Computed values

BaYSn3 (Cmcm) | r²SCAN | density of states at the Fermi level with spin-orbit coupling: 0.46 per eV per atom
Pt$_{5}$CuP (P4/mmm, #123) | r²SCAN | density of states at the Fermi level with spin-orbit coupling: 0.74 per eV per atom | cohesive energy with SOC: 4.97 eV per atom
NbRuIrPt (Pmmm, #47) | r²SCAN | density of states at the Fermi level with spin-orbit coupling: 0.39 per eV per atom | cohesive energy with SOC: 6.58 eV per atom
LaHfCo$_{10}$ (Pmmm, #47) | r²SCAN | density of states at the Fermi level with spin-orbit coupling: 0.77 per eV per atom | cohesive energy with SOC: 4.70 eV per atom
La$_{4}$BiAs$_{2}$ (Cmcm, #63) | r²SCAN+rVV10 | density of states at the Fermi level with spin-orbit coupling: 0.64 per eV per atom
TiW$_{8}$ (I4/mmm, #139) | r²SCAN | density of states at the Fermi level with spin-orbit coupling: 0.30 per eV per atom | cohesive energy with SOC: 7.32 eV per atom
La2AuGa (P21/m) | r²SCAN | density of states at the Fermi level with spin-orbit coupling: 0.74 per eV per atom
Sc$_{7}$Ni$_{2}$Te$_{2}$ (Imm2, #44) | r²SCAN | density of states at the Fermi level with spin-orbit coupling: 0.74 per eV per atom
YIr$_{4}$In (F$\bar{4}$3m, #216) | r²SCAN | density of states at the Fermi level with spin-orbit coupling: 0.86 per eV per atom
Zr$_{5}$AuBi$_{3}$ (P6$_{3}$/mcm, #193) | r²SCAN | density of states at the Fermi level with spin-orbit coupling: 0.41 per eV per atom
Rh$_{3}$BSb (P$\bar{1}$, #2) | r²SCAN | density of states at the Fermi level with spin-orbit coupling: 0.32 per eV per atom
A15 Nb3Os (Pm-3n) | r²SCAN | density of states at the Fermi level with spin-orbit coupling: 0.67 per eV per atom | cohesive energy with SOC: 7.03 eV per atom
ZrPt$_{4}$In (Cmcm, #63) | r²SCAN | density of states at the Fermi level with spin-orbit coupling: 0.32 per eV per atom
CeReH9 (P63/mmc) | r²SCAN | density of states at the Fermi level with spin-orbit coupling: 0.23 per eV per atom
Ba$_{6}$IrCu (R$\bar{3}$, #148) | r²SCAN | density of states at the Fermi level with spin-orbit coupling: 0.79 per eV per atom
PdPtAuAl (P4mm, #99) | r²SCAN | density of states at the Fermi level with spin-orbit coupling: 0.28 per eV per atom
Y$_{2}$Sc$_{3}$PuS$_{6}$ (C2/m, #12) | r²SCAN | density of states at the Fermi level with spin-orbit coupling: 0.48 per eV per atom
IrCu$_{5}$Zn$_{6}$ (Cmmm, #65) | r²SCAN | density of states at the Fermi level with spin-orbit coupling: 0.32 per eV per atom | cohesive energy with SOC: 3.02 eV per atom
HfNiPdAl (P63mc) | r²SCAN | density of states at the Fermi level with spin-orbit coupling: 0.59 per eV per atom
LaNiSn$_{2}$ (Cmcm, #63) | r²SCAN | density of states at the Fermi level with spin-orbit coupling: 0.47 per eV per atom
Ta2InC (P63/mmc) | r²SCAN | density of states at the Fermi level with spin-orbit coupling: 0.43 per eV per atom
Hf$_{2}$Ti$_{3}$As$_{2}$ (C2/m, #12) | r²SCAN | density of states at the Fermi level with spin-orbit coupling: 0.65 per eV per atom
NaBeTiTe$_{3}$ (P2$_{1}$/m, #11) | r²SCAN+rVV10 | density of states at the Fermi level with spin-orbit coupling: 0.14 per eV per atom
Ho$_{5}$Bi$_{3}$ (Pnma, #62) | r²SCAN+rVV10 | density of states at the Fermi level with spin-orbit coupling: 0.67 per eV per atom